HSE06 on r²SCAN geometries predicts that a Zn atom (bonded to 4 O; 3.49 Å from the defect) at an O vacancy holding two H (charge 0; as two H on metals; the missing O was bonded to 2 Ga and 1 Zn; nearest metals Ga at 1.9 Å, Zn at 2.1 Å, Ga at 2.5 Å, Ga at 3.1 Å and Zn at 3.4 Å) in glassy InGaZnO4 (remark: such values missed their lab check; a learned potential made the glass) has a quadrupole coupling C_Q of ⁶⁷Zn of 16.8 MHz.